Calculations on TlCu₂PdBr₈ [#10] with r2SCAN+rVV10 yield a N(E_F) with SOC of 0.19 per eV per atom.

With r2SCAN meta-GGA, we obtain for Sr₂AgAu₃In₄ [#115] a N(E_F) with SOC of 0.45 per eV per atom.

With r2SCAN+rVV10, we obtain for La₆Sb₃Se₂S [#12] a N(E_F) with SOC of 0.43 per eV per atom.

Calculations on DyPtP [#187] with r2SCAN meta-GGA yield a N(E_F) with SOC of 0.37 per eV per atom.

With r2SCAN meta-GGA, we obtain for Ag2Au5Ga [Pbam] a N(E_F) with SOC of 0.28 per eV per atom.

With r2SCAN+rVV10, we obtain for SrPdTe [#194] a N(E_F) with SOC of 0.001 per eV per atom.

With r2SCAN meta-GGA, we obtain for LaPt₄Zn [#187] a N(E_F) with SOC of 0.66 per eV per atom and an atomisation energy per atom including spin-orbit effects of 5.16 eV/atom.

Calculations on CaHfNi10 [Pmmm] with r2SCAN meta-GGA yield a N(E_F) with SOC of 0.76 per eV per atom and an atomisation energy per atom including spin-orbit effects of 4.65 eV/atom.